Calculated properties

SnTe2S6 (space group P-3, no. 147) (metal: Li) was studied in r²SCAN+rVV10, where its reductive stability limit versus lithium metal equals 2.42 V and its theoretical Li capacity of the first reduction plateau equals 126 mAh/g.